Compound	Case	Theory	Result
gaseous Zr(SiH2F)F3	-	ωB97X-D3(BJ)	electric dipole moment 1.52 D
pair of neutral Rb and Os atoms in vacuum	lowest electronic state found, positive if the Os end is positive	scalar-relativistic r2SCAN	dipole moment at a separation of 1.4 Å -0.33 D; dipole moment at a separation of 1.5 Å -0.44 D; dipole moment at a separation of 1.6 Å -1.04 D; dipole moment at a separation of 1.8 Å -2.46 D; dipole moment at a separation of 2 Å -4.10 D; dipole moment at a separation of 2.2 Å -6.22 D
gaseous AuMe(C2Me2)	C2Me2: 2-butyne	PBE0-D3(BJ)	molecular dipole moment 4.03 D; E(HOMO) -6.54 eV; theoretical HOMO–LUMO gap 6.05 eV; zero-point vibrational energy 318.5 kJ mol⁻¹; standard molar entropy S°_m(298 K) 412 J/(mol K); wavenumber of the strongest IR-active mode in the harmonic approximation 3033 cm-1
gaseous Nb(O)Me	name: methyloxoniobium	ωB97M-V without VV10//ωB97X-D3(BJ)	electric dipole moment 3.96 D
an isolated pair of neutral S and Sr atoms	lowest electronic state found, positive if the Sr end is positive	scalar-relativistic r2SCAN	dipole moment at a separation of 0.5 Å 2.66 D; dipole moment at a separation of 0.6 Å 3.27 D; dipole moment at a separation of 0.7 Å 3.24 D; dipole moment at a separation of 0.8 Å 2.57 D; dipole moment at a separation of 0.9 Å 2.12 D; dipole moment at a separation of 1 Å 1.99 D
gaseous Mo(SiH3)Cl4	-	ωB97X-D3(BJ)	electric dipole moment 1.53 D
pair of neutral B and Te atoms in vacuum	lowest electronic state found, positive if the Te end is positive	scalar-relativistic r2SCAN	dipole moment at a separation of 0.15 Å 3.61 D; dipole moment at a separation of 0.2 Å -1.54 D; dipole moment at a separation of 0.25 Å -1.34 D; dipole moment at a separation of 0.3 Å -1.63 D; dipole moment at a separation of 0.35 Å -2.49 D; dipole moment at a separation of 0.4 Å 4.05 D
gaseous Rh(hfac)(C2H4)2	name: bis(ethylene)(hexafluoroacetylacetonato)rhodium	ωB97M-V without VV10//ωB97X-D3(BJ)	electric dipole moment 2.58 D